First-principles data

Within r2SCAN+rVV10, LiGaSnSe4 [I-4] is found to have a n(Ga 4s) per atom summed over filled states of 1.0, an occupied Ga 4s band center relative to the valence band maximum of -6.80 eV, a n(Ga 4p) per atom summed over filled states of 1.8, a n(Sn 5s) per atom summed over filled states of 1.3, an occupied Sn 5s band center relative to the valence band maximum of -7.53 eV and a n(Sn 5p) per atom summed over filled states of 2.0.

Ni3Rh3S8 [R-3m] was studied in DFT (r2SCAN), where its n(Ni 3d) per atom summed over filled states equals 8.6, its DOS-weighted average of E − EF over occupied Ni 3d states equals -2.31 eV, its n(Rh 4d) per atom summed over filled states equals 7.8, its DOS-weighted average of E − EF over occupied Rh 4d states equals -3.06 eV, its n(S 3p) per atom summed over filled states equals 4.5 and its DOS-weighted average of E − EF over occupied S 3p states equals -4.29 eV.

Within r2SCAN+rVV10, HgCd3Se4 [Pmn21] is found to have a n(Hg 5d) per atom summed over filled states of 10, an occupied Hg 5d band center relative to the valence band maximum of -6.29 eV, a n(Cd 4d) per atom summed over filled states of 10, an occupied Cd 4d band center relative to the valence band maximum of -7.98 eV, a n(Se 4p) per atom summed over filled states of 5.1 and an occupied Se 4p band center relative to the valence band maximum of -2.12 eV.

RbNaTl2Cl4 [P2/m] was studied in r2SCAN+rVV10, where its n(Rb 4p) per atom summed over filled states equals 6.0, its occupied Rb 4p band center relative to the valence band maximum equals -9.15 eV, its n(Tl 6s) per atom summed over filled states equals 1.9, its occupied Tl 6s band center relative to the valence band maximum equals -3.33 eV, its n(Tl 6p) per atom summed over filled states equals 0.8 and its n(Cl 3p) per atom summed over filled states equals 5.6.

KSbOSe [Cc] was studied in r2SCAN+rVV10, where its n(K 3p) per atom summed over filled states equals 6.0, its occupied K 3p band center relative to the valence band maximum equals -13.14 eV, its n(Sb 5s) per atom summed over filled states equals 1.6, its occupied Sb 5s band center relative to the valence band maximum equals -7.50 eV, its n(Sb 5p) per atom summed over filled states equals 1.9 and its occupied Sb 5p band center relative to the valence band maximum equals -3.54 eV.

Within DFT (r2SCAN), Sr6Sn2O [P21/c] is found to have a n(Sn 5s) per atom summed over filled states of 1.7, an occupied Sn 5s band center relative to the valence band maximum of -6.75 eV, a n(Sn 5p) per atom summed over filled states of 4.4, an occupied Sn 5p band center relative to the valence band maximum of -1.36 eV, a n(O 2p) per atom summed over filled states of 5.4 and an occupied O 2p band center relative to the valence band maximum of -4.59 eV.

La2Pd4Ga3Sn [P-4m2] was studied in DFT (r2SCAN), where its n(Ga 4s) per atom summed over filled states equals 1.2, its DOS-weighted average of E − EF over occupied Ga 4s states equals -6.56 eV, its n(Ga 4p) per atom summed over filled states equals 2.1, its DOS-weighted average of E − EF over occupied Ga 4p states equals -2.68 eV, its n(Sn 5s) per atom summed over filled states equals 1.3 and its DOS-weighted average of E − EF over occupied Sn 5s states equals -7.75 eV.

Nb2Ge [I4/mmm] was studied in DFT (r2SCAN), where its n(Nb 4d) per atom summed over filled states equals 4.3, its DOS-weighted average of E − EF over occupied Nb 4d states equals -2.54 eV, its n(Ge 4s) per atom summed over filled states equals 1.2, its DOS-weighted average of E − EF over occupied Ge 4s states equals -9.73 eV, its n(Ge 4p) per atom summed over filled states equals 2.9 and its DOS-weighted average of E − EF over occupied Ge 4p states equals -3.70 eV.

Within DFT (r2SCAN), Sc4Sn3 [I-43d] is found to have a n(Sc 3d) per atom summed over filled states of 1.8, a DOS-weighted average of E − EF over occupied Sc 3d states of -1.81 eV, a n(Sn 5s) per atom summed over filled states of 1.4, a DOS-weighted average of E − EF over occupied Sn 5s states of -7.68 eV, a n(Sn 5p) per atom summed over filled states of 3.4 and a DOS-weighted average of E − EF over occupied Sn 5p states of -2.33 eV.

Within DFT (r2SCAN), NiCu2Al6 [Immm] is found to have a n(Ni 3d) per atom summed over filled states of 8.9, a DOS-weighted average of E − EF over occupied Ni 3d states of -2.41 eV, a n(Cu 3d) per atom summed over filled states of 9.7, a DOS-weighted average of E − EF over occupied Cu 3d states of -4.18 eV, a n(Al 3p) per atom summed over filled states of 2.2 and a DOS-weighted average of E − EF over occupied Al 3p states of -3.49 eV.

TiNiIr [P63/mmc] was studied in DFT (r2SCAN), where its n(Ti 3d) per atom summed over filled states equals 2.9, its DOS-weighted average of E − EF over occupied Ti 3d states equals -2.76 eV, its n(Ni 3d) per atom summed over filled states equals 8.8, its DOS-weighted average of E − EF over occupied Ni 3d states equals -2.26 eV, its n(Ir 5d) per atom summed over filled states equals 8.0 and its DOS-weighted average of E − EF over occupied Ir 5d states equals -3.48 eV.

Hf2RhZn [P4/mmm] was studied in DFT (r2SCAN), where its n(Hf 5d) per atom summed over filled states equals 3.2, its DOS-weighted average of E − EF over occupied Hf 5d states equals -2.60 eV, its n(Rh 4d) per atom summed over filled states equals 8.3, its DOS-weighted average of E − EF over occupied Rh 4d states equals -3.35 eV, its n(Zn 3d) per atom summed over filled states equals 9.9 and its DOS-weighted average of E − EF over occupied Zn 3d states equals -7.56 eV.